Calculated properties

r²SCAN predicts that Li2BeSiS4 in I-4 has an elastic constant (C16) of -0.6 GPa.
r2SCAN+rVV10 gives BiNa2Rb4Sb in P-6m2 a mean Bader basin volume (Rb) of 34.2 Å³, a mean Bader basin volume (Na) of 14.8 Å³, a mean Bader basin volume (Bi) of 82.3 Å³ and a mean Bader basin volume (Sb) of 79.8 Å³.
r²SCAN gives Mn2FePt9 in P4/mmm a volume of 14.9 Å³ per atom.
r2SCAN shifted to the HSE06 gap predicts that InGeTaO6 in P-31c has a refractive index at long wavelengths of 2.03, an electronic permittivity of 4.14, a refractive index at 589 nm of 2.08, a birefringence at long wavelengths of 0.108, a birefringence at 589 nm of 0.116 and a Abbe number of 35.
r²SCAN gives NiSc3Si2 in Pnma a mean Bader charge (Sc) of 1.52 e, a mean Bader charge (Ni) of -1.24 e and a mean Bader charge (Si) of -1.67 e.
r²SCAN gives MgN4W2Zn in P-3m1 a quadrupole coupling size (Zn) of 3.43 MHz, a highest NQR line (Zn) of 1.03 MHz, a field gradient Vzz (W) of -3.65 ×10²¹ V/m² and a field gradient's asymmetry (W) of 0.00.
r2SCAN+U predicts that F4FeNa in P21/c has an energy above hull of 0.0 meV/atom and a density of 3.35 g/cm³. In the lab, it shows a density of 3.28 g/cm³ (NaNbO2F2 type, single crystal, measured density).
r2SCAN+U+rVV10 predicts that Cl7Cs3Mn in P4/mbm has a mean electron effective mass of 7.30 electron masses.